Task: estimate the DFT-r2SCAN result for Li_i at the P core of the perfect 60° dislocation in InP [F-43m, No. 216] (Burgers vector 1/2⟨110⟩, line along ⟨110⟩, glide plane (111), core structure: glide set, with a 5/7 ring and a single period, one defect per 16.7 Å of line).
Answer: shortest interatomic distance to Li at the core in charge state +1 2.53 Å, Löwdin atomic charge of Li at the dislocation core (defect charge state +1) 0.73 e, core-centre distance of the minimum-energy site, charge +1 1.7 Å and ΔV/V (Voronoi) of its most favorable site in the clean core (q = +1) -0.1 %